* Pb2HgF6 in No. 71: DFT (r2SCAN) ΔH_f -2.25 eV/atom
* HgI2-type ZnCl2: hybrid DFT (HSE06) calculated direct band gap 5.31 eV
* YTaC2 in No. 62, He_i: DFT (r2SCAN) binding energy E_b of one inserted He atom -2.47 eV, partial atomic volume of a single added He atom 6.2 Å3, M_tot(host cell + one He atom) − M_tot(host cell) 0.00 μ_B
* SiMe(iPr)(NMe2)2, 240 °C: B3LYP-D3(BJ) transition-state (TS) energy for the reaction on oxide 0.32 eV, reaction energy on the oxide surface -0.86 eV